DFT results

DFT (r2SCAN) predicts that a (100) film of TiCoPtGa (about 10 Å thick) has a DOS near EF (about ±0.2 eV) of 0.687 states/eV per atom.